Computed values

We ran r2SCAN on the indium titanium nitride InTi$_{4}$N$_{5}$ in P$\bar{3}$1m and found that its volume is 11.3 Å^3/atom.